compound & case & theory & remark & result \\
\hline
w-AlN:Sc with Sc at 37.5% of cation sites & cell and ions relaxed to zero stress, one Al30Sc18N48 SQS cell, single ferroelectric domain & LDA & - & C11 304 GPa; C12 160 GPa; C13 145 GPa; C33 166 GPa; C44 102 GPa \\
polar orthorhombic (Pca21) ZrO2 with Y on 12.5% of the cation sites and compensating vacancies on 3.12% of the O sites, with the dopants filling adjacent cation planes in turn, normal to the polar phase's b axis & stress-free, Zr28Y4O62 cell, single domain, axis 1 the long one and 3 along the polarization as counted from fluorite & HSE06 & not checked against measurements; the polar phase is strongly distorted & C11 325 GPa; C22 397 GPa; C33 393 GPa; C23 129 GPa; C13 96 GPa; C12 116 GPa \\
polar orthorhombic ZrO2 (space group Pca2_1) with 6.25% of the cations replaced by La and 3.12% of the anions replaced by H & fully relaxed, one Zr30La2O62H2 special quasirandom structure (SQS), single-domain, x_1 along the long axis and x_3 along P, with P referenced to fluorite & HSE06 & not checked against measurements & C11 318 GPa; C22 376 GPa; C33 369 GPa; C23 126 GPa; C13 93 GPa; C12 125 GPa \\
silicon-doped HfO2 in the polar Pca2_1 phase, Si on 6.25% of cation sites & coherently strained (111) film, 0% biaxial, disorder represented by one Hf30Si2O64 quasirandom cell, single ferroelectric domain, 1-axis long, 3-axis parallel to the fluorite-referenced polarization & PBEsol & not checked against measurements & C11 292 GPa; C22 371 GPa; C33 370 GPa; C23 132 GPa; C13 86 GPa; C12 121 GPa \\
wurtzite AlN co-doped with Mg (16.7% of cation sites) and Zr (16.7% of cation sites) & cell and ions relaxed to zero stress, one Al32Mg8Zr8N48 SQS cell, single ferroelectric domain & r²SCAN & not checked against measurements & C11 305 GPa; C12 137 GPa; C13 119 GPa; C33 234 GPa; C44 98 GPa \\
w-Al0.75Sc0.25N:Y with Y at 16.7% of cation sites & cell and ions relaxed to zero stress, one Al28Sc12Y8N48 SQS cell, single ferroelectric domain & LDA & not checked against measurements & C11 264 GPa; C12 152 GPa; C13 135 GPa; C33 178 GPa; C44 90 GPa \\
polar orthorhombic (Pca2_1) HfO2, Y on 6.25% of cation sites, Gd on 6.25% of cation sites, compensating O vacancies on 3.12% of O sites & fully relaxed, one Hf28Y2Gd2O62 special quasirandom structure (SQS), single-domain, x_1 along the long axis and x_3 along P, with P referenced to fluorite & HSE06 & not checked against measurements & C11 328 GPa; C22 384 GPa; C33 389 GPa; C23 130 GPa; C13 103 GPa; C12 136 GPa \\
Hf0.5Zr0.5O2:(Lu,Nb) in the polar Pca2₁ phase, on 12.5% and 12.5% of cation sites respectively & fully relaxed, one Hf12Zr12Lu4Nb4O64 special quasirandom structure (SQS), single-domain, x_1 along the long axis and x_3 along P, with P referenced to fluorite & PBEsol & not checked against measurements & C11 344 GPa; C22 367 GPa; C33 356 GPa; C23 121 GPa; C13 103 GPa; C12 134 GPa \\
w-AlN:B with B at 16.7% of cation sites & (0001) film, equibiaxial strain +1%, one SQS realization (Al40B8N48), single polarization domain & PBEsol & not checked against measurements & C11 389 GPa; C12 130 GPa; C13 117 GPa; C33 356 GPa; C44 125 GPa \\
polar o-ZrO2 with 3.12% of the cations replaced by Ca and 1.56% of the O sites left vacant as compensation & coherently strained (001) film, -1% biaxial, disorder represented by one Zr31CaO63 quasirandom cell, single ferroelectric domain, 1-axis long, 3-axis parallel to the fluorite-referenced polarization & PBEsol & not checked against measurements & C11 383 GPa; C22 366 GPa; C33 374 GPa; C23 133 GPa; C13 126 GPa; C12 168 GPa \\
wurtzite GaN co-doped with Ca (16.7% of cation sites) and Zr (16.7% of cation sites) & cell and ions relaxed to zero stress, one Ga32Ca8Zr8N48 SQS cell, single ferroelectric domain & r2SCAN+rVV10 & not checked against measurements & C11 242 GPa; C12 126 GPa; C13 113 GPa; C33 216 GPa; C44 64 GPa \\
polar o-HfO2 with 6.25% of the cations replaced by Sc and 1.56% of the O sites left vacant as compensation & coherently strained (111) film, -2% biaxial, disorder represented by one Hf30Sc2O63 quasirandom cell, single ferroelectric domain, 1-axis long, 3-axis parallel to the fluorite-referenced polarization & PBEsol & not checked against measurements & C11 421 GPa; C22 400 GPa; C33 396 GPa; C23 142 GPa; C13 141 GPa; C12 179 GPa \\
polar o-HfO2 with 12.5% of the cations replaced by B and 3.12% of the O sites left vacant as compensation & fully relaxed, one Hf28B4O62 special quasirandom structure (SQS), single-domain, x_1 along the long axis and x_3 along P, with P referenced to fluorite & PBEsol & not checked against measurements & C11 303 GPa; C22 298 GPa; C33 344 GPa; C23 98 GPa; C13 98 GPa; C12 99 GPa \\
polar o-Hf0.5Zr0.5O2 with 6.25% of the cations replaced by Gd and 1.56% of the O sites left vacant as compensation & coherently strained (001) film, -1% biaxial, disorder represented by one Hf15Zr15Gd2O63 quasirandom cell, single ferroelectric domain, 1-axis long, 3-axis parallel to the fluorite-referenced polarization & r2SCAN+rVV10 & not checked against measurements & C11 406 GPa; C22 384 GPa; C33 389 GPa; C23 133 GPa; C13 129 GPa; C12 172 GPa \\
wurtzite GaN with Li on 8.33% of the cation sites and Hf on 16.7% of the cation sites & stress-free, one quasi-random Ga36Hf8Li4N48 cell, single domain & PBEsol & not checked against measurements & C11 270 GPa; C12 119 GPa; C13 101 GPa; C33 242 GPa; C44 72 GPa \\
polar orthorhombic (Pca2_1) Hf0.5Zr0.5O2, Y on 6.25% of cation sites, compensating O vacancies on 1.56% of O sites, uncompensated O vacancies on 3.12% of O sites & fully relaxed, one Hf15Zr15Y2O61 special quasirandom structure (SQS), single-domain, x_1 along the long axis and x_3 along P, with P referenced to fluorite & LDA & not checked against measurements & C11 376 GPa; C22 372 GPa; C33 350 GPa; C23 129 GPa; C13 131 GPa; C12 161 GPa \\